First-principles data

compound  case  method  remark  log10 of the forward rate constant in s⁻¹ (200 °C)  log10 of the forward rate constant in s⁻¹ (300 °C)  log10 of the forward rate constant in s⁻¹ (400 °C)
reaction MoCpN(CO)* → MoCpN* + CO* on Mo(110) precovered with 10.7 O per nm²  simulation cell of 1.12 nm² in the surface plane  harmonic transition-state theory on rev-vdW-DF2  this method missed its lab check on clean surfaces' barriers; the layer rearranges into a higher form than its reference, and a lower one may exist; the layer has a lower arrangement that the search missed; the barrier may be far too high, as the path may not begin at the reactant's lowest pose  -2.6  0.1  2.1
the reaction Ir(cod)(Cp)* → Ir(cyclo[CCH2CH2CHCHCH2CH2CH])(Cp)* + H* on Ir(211) precovered with 7.7 CO per nm²  1.82 nm² cell, cod: 1,5-cyclooctadiene  harmonic transition-state theory on rev-vdW-DF2  this method missed its lab check on clean surfaces' barriers; may be too fast, as any rise to the separated fragments isn't counted  6.6  7.7  8.5